DFT results

LAK on r²SCAN geometries run on a-InGaZnO₄ obtained at a quenching rate of 3 K ps⁻¹, In atom (bonded to 5 O; 3.92 Å from the defect) at an O vacancy holding one H (charge +1; as H on metal; the missing O was bonded to 2 In and 1 Zn; nearest metals Zn at 1.8 Å, In at 2.1 Å, In at 2.1 Å, Ga at 3.3 Å and Zn at 3.5 Å) (remark: such values missed their lab check, which had only other elements; a learned potential made the glass) finished: ¹¹⁵In NQCC (C_Q) = 101 MHz